Compound; Space group; Method; Mixing energy relative to Bi2InSbTe6 and Bi2InSbSe6 in the Cm structure [meV atom⁻¹]
Bi2InSbTe3Se3; Cm; PBE+D3(BJ); 9.778